[ωB97X-D3(BJ)] the gas-phase protolysis Pt(MeCp)(CH3)3 + CH3SH → Pt(CH3S)(CH3)3 + MeCpH, MeCpH: 1-methylcyclopentadiene: length of the new platinum–sulfur bond in the first reaction product = 2.29 angstrom, Mayer bond order (MBO) of the newly formed Pt–S bond in the first product = 0.94, Pt Hirshfeld charge (first product) = 0.45 e, d(H–C) of the new bond in the second product = 1.11 angstrom, Mayer bond order of the second product's new hydrogen–carbon bond = 0.92